Within HSE, the point defect Ge_Si in HfRu2Si2 (space group I4/mmm) (substitution level 1/10) is found to have a near-Fermi-level density of states (DOS, window half-width ≈ 0.4 eV) of 0.261 states/eV per atom. Within GGA-PBEsol, Al4Cu2IrNi (space group Cmm2) is found to have a near-Fermi-level density of states (DOS, window half-width ≈ 0.4 eV) of 0.282 states/eV per atom. Within r²SCAN, the (100) surface plane of SScSe (space group P-1) (film 14.9 angstroms in thickness) is found to have an electron affinity of 3.83 eV. A neutral Nb vacancy (6-fold site) in Nb4InC2O (space group P-6m2) (32-atom cell) was studied in TM (remark: doubtful: the average over energy may be far from the value at the Fermi level itself, and can even change the other way), where its near-Fermi-level density of states (DOS, window half-width ≈ 0.4 eV) equals 0.401 states/eV per atom. A 2D slab of In2SeTe (space group P-3m1) (1 ML) was studied in HSEsol (remark: doubtful), where its ionization energy equals 5.90 eV. MgHf2In3 (space group Cmmm) was studied in mBEEF, where its near-Fermi-level density of states (DOS, window half-width ≈ 0.4 eV) equals 0.373 states/eV per atom. Within PET-MAD-S 1.6 (machine-learned potential), ClHYZr (space group R3m) is found to have a volume of 19.5 A^3/atom. Within HSE, the point defect Hf_Zr (next to 2 N and 2 O) in N3O2Zr8 (space group C2/m) (substitution level 1/16) is found to have a ΔE_sub of 0.19 eV. Ta7Nb7V7C12P2 (space group P1) (close pair) was studied in r²SCAN, where its near-Fermi-level density of states (DOS, window half-width ≈ 0.4 eV) equals 0.443 states/eV per atom. The (001) surface plane of CrIr2 (space group Cmcm) (film 6.4 angstroms in thickness) was studied in r²SCAN, where its work function equals 5.23 eV. The (11-20) surface plane of Co3Ru (space group P-6m2) (film 6.4 angstroms in thickness) was studied in HISS, where its calculated VBM–CBM gap equals 0.00 eV. A 2D slab of CaClSTl (space group R3m) (1 ML) was studied in rev-vdW-DF2, where its average nearest-neighbour interatomic distance equals 2.809 Å, its vertical distance between the top and bottom atoms equals 4.807 Å and its lattice constant a equals 4.044 Å. AgBa2 (space group P-3m1) was studied in GGA-PBEsol, where its near-Fermi-level density of states (DOS, window half-width ≈ 0.2 eV) equals 1.014 states/eV per atom, its G_Hill equals 4.83 GPa, its isotropic Young's modulus in the Voigt–Reuss–Hill (VRH) scheme equals 12.67 GPa, its C11 equals 20.77 GPa, its C12 equals 7.55 GPa and its C13 equals 7.44 GPa. Within r2SCAN+rVV10, the (001) surface plane of Co6NiTi5 (space group Immm) (film 5.9 angstroms in thickness) is found to have a near-Fermi-level density of states (DOS, window half-width ≈ 0.2 eV) of 1.023 states/eV per atom. Within r²SCAN, the (110) surface plane of Al5Cu2Ni2Ru (space group P4/mmm) (film 4.2 angstroms in thickness) is found to have a surface energy γ of 1.70 J/m². AgSc4Zn (space group P4/mmm) was studied in BLYP (remark: doubtful: it includes the strain energy of another functional's geometry), where its E_f equals -0.19 eV per atom. The point defect In_Ga in GaMn2Zn5 (space group Pbam) (substitution level 1/4) was studied in BEEF-vdW, where its near-Fermi-level density of states (DOS, window half-width ≈ 0.4 eV) equals 0.462 states/eV per atom, its spin polarization P close to the Fermi level equals -16.33 %, its total magnetic moment per cell equals 20.34 Bohr magnetons and its max. atomic spin moment ms equals 2.780 Bohr magnetons. Within rVV10, CdFO2Sb (space group P21/m) is found to have an E_f of -1.66 eV per atom. The neutral point defect V_Al (site 1 of 2) in Al5GaP6 (space group P31m) (36-atom supercell, referenced to the pure elements) was studied in GGA-PBEsol (remark: doubtful), where its defect formation energy equals 4.96 eV. A neutral Ir-on-Cu antisite in IrCuAl2 (space group Fm-3m) (32-atom cell, from the pure elements) was studied in HSE (remark: doubtful: it includes the strain energy of another functional's geometry), where its defect formation energy equals -2.10 eV. Within r2SCAN+D3(BJ), a neutral Sc vacancy (site 1 of 3) in Sc5As4Se (space group Immm) (30-atom cell, from the pure elements) is found to have a defect formation energy of 3.96 eV. The (010) surface plane of gadolinium fluoride (space group Pnma) (film 10.4 angstroms in thickness) was studied in HSE, where its max. atomic spin moment ms equals 6.845 Bohr magnetons. Within r²SCAN, MoOsTe4W (space group P-1) is found to have an orientationally averaged effective hole mass (harmonic average) of 0.576 m_e and an alloy formation enthalpy from the P-1 parent compounds Mo2OsTe4 and W2OsTe4 of -2.532 meV/atom. The (001) surface plane of Hf2MgO5 (space group Cmcm) (film 10.4 angstroms in thickness) was studied in HSE06@PBE, where its calculated VBM–CBM gap equals 5.15 eV. Within r²SCAN, the point defect Bi_Sn in AuInSe3Sn (space group Cmcm) (substitution level 1/6) (remark: doubtful) is found to have a ΔE_sub of 0.88 eV. Within HISS, Ag6AuZn2 (space group C2/m) (remark: doubtful) is found to have a near-Fermi-level density of states (DOS, window half-width ≈ 0.2 eV) of 0.249 states/eV per atom. NiAuZn3 (space group P21/m) was studied in HSE, where its near-Fermi-level density of states (DOS, window half-width ≈ 0.2 eV) equals 0.214 states/eV per atom. Cd substituting for Sc (site 2 of 2) in Y2Sc4InN7 (space group R-3m) (1 in 12) was studied in r²SCAN (remark: doubtful), where its total magnetic moment per cell equals 0.371 Bohr magnetons and its max. atomic spin moment ms equals 0.037 Bohr magnetons. The neutral point defect Ni_i in AuNi2Sn4 (space group R-3m) (28-atom host supercell) was studied in DFT-LDA, where its near-Fermi-level density of states (DOS, window half-width ≈ 0.4 eV) equals 0.390 states/eV per atom. Al4IrNiRh (space group Amm2) was studied in r²SCAN, where its volume equals 14.2 A^3/atom. The point defect Ru_Os in cubic BaO3Os (substitution level 1/7) was studied in vdW-DF, where its near-Fermi-level density of states (DOS, window half-width ≈ 0.4 eV) equals 0.668 states/eV per atom, its spin polarization P close to the Fermi level equals -0.51 %, its total magnetic moment per cell equals 4.57 Bohr magnetons and its max. atomic spin moment ms equals 0.451 Bohr magnetons. The (001) surface plane of MoRh2 (space group Pnma) (film 12.3 angstroms in thickness) was studied in HSE, where its near-Fermi-level density of states (DOS, window half-width ≈ 0.2 eV) equals 0.487 states/eV per atom.